{"formula": "CaY4", "sg": "I4/m", "xc": "HSE06", "density of states within about 0.2 eV of the Fermi energy [states/eV per atom]": 1.566}